DFT results

DFT (PBE) predicts that CsCrBr3 in P63/mmc has a largest site-resolved magnetic moment of 3.51 μ_B, a magnetization of 0.00 T and an E(lowest non-FM order) − E(FM) of -9 meV per magnetic atom.
r2SCAN meta-GGA predicts that CsRhBr3 in Pm-3m, No. 221 (NSP calculation) has a mean atomic volume of 28.4 Å3/atom.
r²SCAN+rVV10 predicts that KLi2WO3F3 in P3, No. 143 has a bulk elastic modulus of 39 GPa.
PBEsol's bands and phonons, by Fröhlich's formula gives KTlBr2 in P4/mmm, No. 123 a Fröhlich parameter max(αe, αh) of 4.2.